Simulation summary

compound; space group; case; functional; remark; result
HfNi3; R-3m; r2SCAN structure; r2SCAN + spin-orbit coupling; -; "ballistic conductance per unit area across the (0001) plane 0.229 ×10¹⁵ S/m²; ballistic conductance per unit area across the (10-10) plane 0.139 ×10¹⁵ S/m²; ballistic conductance per unit area across the (11-20) plane 0.136 ×10¹⁵ S/m²; ballistic conductance per unit area across the (10-11) plane 0.144 ×10¹⁵ S/m²"
Nb-Ga compound Nb3Ga2; No. 127; r2SCAN-optimized geometry; hybrid DFT (HSE06); -; "ballistic conductance per unit area across the (001) plane 0.559 ×10¹⁵ S/m²; ballistic conductance per unit area across the (100) plane 0.330 ×10¹⁵ S/m²; ballistic conductance per unit area across the (110) plane 0.314 ×10¹⁵ S/m²; ballistic conductance per unit area across the (101) plane 0.511 ×10¹⁵ S/m²; ballistic conductance per unit area across the (111) plane 0.476 ×10¹⁵ S/m²"
Hf2Pt3; I4/mmm; r2SCAN structure; DFT-PBEsol; the lattice has imaginary phonons at 295 K in one or more functionals; "ballistic conductance per unit area across the (001) plane 0.447 ×10¹⁵ S/m²; ballistic conductance per unit area across the (100) plane 0.584 ×10¹⁵ S/m²; ballistic conductance per unit area across the (110) plane 0.613 ×10¹⁵ S/m²; ballistic conductance per unit area across the (101) plane 0.583 ×10¹⁵ S/m²; ballistic conductance per unit area across the (111) plane 0.613 ×10¹⁵ S/m²"
alpha-ZrSb2; -; after r2SCAN structural relaxation, unit cell with c < a < b; hybrid DFT (HSE06); -; ballistic conductance per unit area across the (111) plane 0.0816 ×10¹⁵ S/m²
Ca-Pd-Pb compound CaPdPb; No. 189; r2SCAN-optimized geometry; DFT-PBEsol; -; "ballistic conductance per unit area across the (0001) plane 0.360 ×10¹⁵ S/m²; ballistic conductance per unit area across the (10-10) plane 0.335 ×10¹⁵ S/m²; ballistic conductance per unit area across the (11-20) plane 0.339 ×10¹⁵ S/m²; ballistic conductance per unit area across the (10-11) plane 0.387 ×10¹⁵ S/m²"
scandium copper silicide (Sc3Cu4Si4); No. 71; r2SCAN-relaxed structure, a < b < c; LAK; -; ballistic conductance per unit area across the (111) plane 0.308 ×10¹⁵ S/m²
niobium nickel germanide (NbNiGe); No. 62; r²SCAN meta-GGA geometry, axes labelled c, a, b from longest to shortest; DFT (r2SCAN); -; "ballistic conductance per unit area across the (001) plane 0.357 ×10¹⁵ S/m²; ballistic conductance per unit area across the (100) plane 0.491 ×10¹⁵ S/m²; ballistic conductance per unit area across the (010) plane 0.298 ×10¹⁵ S/m²; ballistic conductance per unit area across the (110) plane 0.343 ×10¹⁵ S/m²; ballistic conductance per unit area across the (101) plane 0.445 ×10¹⁵ S/m²; ballistic conductance per unit area across the (011) plane 0.328 ×10¹⁵ S/m²"
tin phosphide (SnP3); No. 166; r2SCAN-optimized geometry; LAK; -; "ballistic conductance per unit area across the (0001) plane 0.334 ×10¹⁵ S/m²; ballistic conductance per unit area across the (10-10) plane 0.231 ×10¹⁵ S/m²; ballistic conductance per unit area across the (11-20) plane 0.236 ×10¹⁵ S/m²; ballistic conductance per unit area across the (10-11) plane 0.261 ×10¹⁵ S/m²"